Calculated properties

P on S's site in free-standing monolayer GaS by r2SCAN+rVV10+SOC (remark: such values missed their lab check) -> transition level above valence band (+1/0) -0.11 eV, transition level below conduction band (+1/0) 2.91 eV, transition level relative to the vacuum level (+1/0) -6.60 eV, transition level above valence band (0/-1) 1.12 eV, transition level below conduction band (0/-1) 1.69 eV, transition level relative to the vacuum level (0/-1) -5.37 eV
CuAu-I ordered InGaAs2 (space group P-4m2), In on As's site, net spin 1 μB at charge +1 and 0 μB at charge 0 by DFT (r2SCAN) (remark: this method missed its lab check) -> transition level above valence band (+1/0) 0.07 eV, transition level below conduction band (+1/0) 0.23 eV
monoclinic HfO2 (space group P21/c), Ni on Hf's site, net spin 2 μB at charge -2 and 1 μB at charge -3 by HISS (remark: this method missed its lab check) -> transition level above valence band (-2/-3) 6.07 eV, transition level below conduction band (-2/-3) 0.51 eV
monoclinic InGaZnO4 (space group P2/m, no. 10), vacancy-gallium pair (Va_In–Ga_Zn), with its cations ordered, in its lowest form at each charge by DD-r2SCAN (remark: not checked against measurements) -> transition level above valence band (-1/-2) 1.93 eV, pressure coefficient of the transition level's height above the valence band (-1/-2) -5 meV/GPa, pressure coefficient of the transition level's depth below the conduction band (-1/-2) 28 meV/GPa
cubic boron nitride, Cu substituting for B, lowest-energy configuration for each charge state by hybrid DFT (HSE06) (remark: not checked against measurements) -> transition level above valence band (0/-1) 1.88 eV, pressure coefficient of the transition level's height above the valence band (0/-1) 5 meV/GPa, pressure coefficient of the transition level's depth below the conduction band (0/-1) -1 meV/GPa
alpha-AlF3, gallium-on-aluminum substitution (Ga_Al) by r2SCAN with HSE06 band edges (remark: an unsure finite-size correction; the host's gap may be too narrow) -> transition level above valence band (0/-2) 9.59 eV, transition level below conduction band (0/-2) 0.93 eV
an adatom of Sb on free-standing monolayer 1T-HfSe2 by rev-vdW-DF2 (remark: its spin or shape changed in this method; such values missed their lab check) -> transition level above valence band (+1/0) 0.37 eV, transition level below conduction band (+1/0) 0.19 eV, transition level relative to the vacuum level (+1/0) -5.32 eV
a vacancy of Si in free-standing monolayer WSi2N4 by dielectric-dependent range-separated hybrid r2SCAN (remark: an unsure charge correction; such values missed their lab check) -> transition level above valence band (-1/-2) 1.40 eV, transition level below conduction band (-1/-2) 1.86 eV, transition level relative to the vacuum level (-1/-2) -4.40 eV
beta-Si3N4 (space group P63/m), Ge on Si's site next to a vacancy of Si, in its lowest form at each charge by DD-r2SCAN (remark: not checked against measurements) -> transition level above valence band (-1/-2) 2.27 eV, pressure coefficient of the transition level's height above the valence band (-1/-2) 0 meV/GPa, pressure coefficient of the transition level's depth below the conduction band (-1/-2) 14 meV/GPa
rutile GeO2 (space group P4_2/mnm, no. 136), vacancy-arsenic pair (Va_O–As_Ge), in its lowest form at each charge by DFT (r2SCAN) (remark: its two charges lie on unlike sites or axes; one charge would lose its carrier to a band; not checked against measurements) -> transition level above valence band (+1/-1) 2.65 eV, pressure coefficient of the transition level's height above the valence band (+1/-1) 9 meV/GPa, pressure coefficient of the transition level's depth below the conduction band (+1/-1) 42 meV/GPa
adsorbed F atom (F_ad) on free-standing monolayer 1T-SnS2 by rev-vdW-DF2 (remark: the same atoms are lower as another defect; one charge is never the lowest in HSE06 (negative U); such values missed their lab check) -> transition level above valence band (+1/0) 0.86 eV, transition level below conduction band (+1/0) 0.62 eV, transition level relative to the vacuum level (+1/0) -6.08 eV, transition level above valence band (0/-1) 0.90 eV, transition level below conduction band (0/-1) 0.59 eV, transition level relative to the vacuum level (0/-1) -6.05 eV
cubic InP (space group F-43m, no. 216), arsenic interstitial (As_i) by r2SCAN+rVV10 with HSE06 band edges (remark: a lower state may be missing; the guest may have taken a host atom's site) -> transition level above valence band (+1/0) 0.78 eV, transition level below conduction band (+1/0) 0.63 eV
zinc-blende ZnSe, antimony-on-zinc substitution (Sb_Zn) by r2SCAN with HSE06 band edges (remark: a charge may not be stable; the host's gap may be too narrow) -> transition level above valence band (0/-1) 2.41 eV, transition level below conduction band (0/-1) 0.01 eV [measured: ZnSe (F-43m): defect level above the valence band = 1.3 eV (for Sb, acceptor), defect level above the valence band = 0.7 eV (for Sb, acceptor)]
zircon (ZrSiO4), nitrogen-on-oxygen substitution (N_O), in its lowest form at each charge by DD-r2SCAN (remark: not checked against measurements) -> transition level above valence band (0/-1) 3.29 eV, pressure coefficient of the transition level's height above the valence band (0/-1) 4 meV/GPa, pressure coefficient of the transition level's depth below the conduction band (0/-1) 23 meV/GPa
4H-SiC, nitrogen interstitial (N_i), in its lowest form at each charge by hybrid DFT (HSE06) (remark: not checked against measurements) -> transition level above valence band (+1/0) 0.89 eV, pressure coefficient of the transition level's height above the valence band (+1/0) 6 meV/GPa, pressure coefficient of the transition level's depth below the conduction band (+1/0) -3 meV/GPa
cubic CaF2 (space group Fm-3m, no. 225), oxygen interstitial (O_i) by r2SCAN with HSE06 band edges (remark: a lower state may be missing; the guest may have taken a host atom's site; the host's gap may be too narrow) -> transition level above valence band (0/-1) 3.75 eV, transition level below conduction band (0/-1) 5.69 eV, transition level above valence band (-1/-2) 5.06 eV, transition level below conduction band (-1/-2) 4.38 eV
α-SnO, ruthenium interstitial (Ru_i) by r2SCAN+rVV10 with HSE06 band edges (remark: an unsure finite-size correction; a lower state may be missing; less sure for a partly filled d or f shell; a charge may not be stable; this method missed its lab check) -> transition level above valence band (+2/+1) 0.16 eV, transition level below conduction band (+2/+1) 0.11 eV
β-Ga2O3 (space group C2/m, no. 12), calcium-on-gallium substitution (Ca_Ga), in its lowest form at each charge by DD-r2SCAN (remark: not checked against measurements) -> transition level above valence band (0/-1) 1.53 eV, pressure coefficient of the transition level's height above the valence band (0/-1) -5 meV/GPa, pressure coefficient of the transition level's depth below the conduction band (0/-1) 50 meV/GPa
wurtzite AlN (space group P6_3mc, no. 186), nitrogen-silicon pair (N_i–Si_Al), in its lowest form at each charge by DD-r2SCAN (remark: not checked against measurements) -> transition level above valence band (+1/0) 2.22 eV, pressure coefficient of the transition level's height above the valence band (+1/0) -2 meV/GPa, pressure coefficient of the transition level's depth below the conduction band (+1/0) 46 meV/GPa
rhombohedral MoS2, phosphorus-on-sulfur substitution (P_S), on the 3a site with 3 Mo neighbours at a mean 2.40 Å by hybrid DFT (HSE06) (remark: may be too deep; not checked against measurements) -> transition level above valence band (0/-1) 0.10 eV, transition level below conduction band (0/-1) 1.23 eV
diamond cubic Si (space group Fd-3m), Br on Si's site by r2SCAN with HSE06 band edges -> transition level above valence band (+1/0) 0.91 eV, transition level below conduction band (+1/0) 0.23 eV
rock-salt MgO, silver interstitial (Ag_i) by r2SCAN with HSE06 band edges (remark: a lower state may be missing; less sure for a partly filled d or f shell; an unsure finite-size correction; the host's gap may be too narrow) -> transition level above valence band (+2/+1) 1.16 eV, transition level below conduction band (+2/+1) 5.38 eV
HfZrO4 (space group P21), Si on Hf's site, an ordered alloy by G0W0 from r2SCAN + r2SCAN relaxation energies (remark: a charge may not be stable; the host's gap may be too narrow; not converged with the cell's size; not checked against measurements) -> transition level above valence band (-1/-2) 5.13 eV
α-Al2O3 (space group R-3c, no. 167), boron-on-aluminum substitution (B_Al) by DD-RSH-CAM (remark: the carriers may be the host's own; a charge may not be stable; the host's gap may be too wide) -> transition level above valence band (+4/+3) 0.88 eV, transition level below conduction band (+4/+3) 9.10 eV, transition level above valence band (+3/+1) 1.56 eV, transition level below conduction band (+3/+1) 8.42 eV
Ge-I, boron interstitial (B_i) by DD-RSH-CAM (remark: an unsure finite-size correction; a lower state may be missing; the guest may have taken a host atom's site; spin-orbit coupling matters here, and is left out; this method missed its lab check) -> transition level above valence band (+1/-1) 0.51 eV, transition level below conduction band (+1/-1) 0.20 eV
1T-HfS2 (space group P-3m1, no. 164), tungsten-on-hafnium substitution (W_Hf) by DD-RSH-CAM (remark: spin-orbit coupling matters here, and is left out; less sure for a partly filled d or f shell) -> transition level above valence band (+2/+1) 0.44 eV, transition level below conduction band (+2/+1) 1.60 eV, transition level above valence band (+1/0) 0.77 eV, transition level below conduction band (+1/0) 1.28 eV, transition level above valence band (0/-1) 1.17 eV, transition level below conduction band (0/-1) 0.88 eV
anatase TiO2 (space group I41/amd), Ta on Ti's site by HSE06 + a hydrogenic model with r2SCAN's band mass (remark: spin-orbit coupling matters here, and is left out; less sure for a partly filled d or f shell; the host's gap is unsure; this method missed its lab check) -> transition level above valence band (+1/0) 3.68 eV, transition level below conduction band (+1/0) 0.00 eV
single interstitial Co atom in a-GeSe2, mean over cells' lowest sites by r2SCAN+rVV10 on r2SCAN geometries (remark: not checked against measurements; a learned potential made the glass; the guest binds to a flaw of the glass in some cells; charge or spin leaves the guest in some cells) -> transition level above valence band (0/-1) 1.03 eV
bixbyite In2O3, sodium-on-indium substitution (Na_In), in its lowest form at each charge by DFT (r2SCAN) (remark: its two charges lie on unlike sites or axes; not checked against measurements) -> transition level above valence band (0/-2) 0.73 eV, pressure coefficient of the transition level's height above the valence band (0/-2) 9 meV/GPa, pressure coefficient of the transition level's depth below the conduction band (0/-2) 25 meV/GPa
FeSi-type RuSi, hydrogen-on-silicon substitution (H_Si) by hybrid DFT (HSE06) (remark: an unsure finite-size correction; spin-orbit coupling matters here, and is left out; may be too deep; a level near a band edge may be too shallow; a less sure level; a charge may not be stable; this method missed its lab check) -> transition level above valence band (-1/-2) 0.16 eV, transition level below conduction band (-1/-2) 0.59 eV, transition level above valence band (-2/-3) 0.25 eV, transition level below conduction band (-2/-3) 0.50 eV
cristobalite-like GeSe2 (space group I-42d, no. 122), tungsten-on-germanium substitution (W_Ge) by hybrid DFT (HSE06) (remark: spin-orbit coupling matters here, and is left out; less sure for a partly filled d or f shell; the host's gap may be too narrow) -> transition level above valence band (+1/0) 1.04 eV, transition level below conduction band (+1/0) 1.43 eV, transition level above valence band (0/-2) 1.79 eV, transition level below conduction band (0/-2) 0.68 eV
alpha-GeTe (space group R3m), interstitial Na by DD-RSH-CAM + a hydrogenic model with r2SCAN's band mass (remark: a lower state may be missing; spin-orbit coupling matters here, and is left out; this method missed its lab check) -> transition level above valence band (+1/0) 0.55 eV, transition level below conduction band (+1/0) 0.00 eV